DFT results

- monoclinic In₂GaN₃ (space group Pm), neutral point defect V_N (site 4 of 6), 24-atom cell: PBEsol computed widest gap near the Fermi level 0.912 eV, computed gap between filled and empty levels 0.000 eV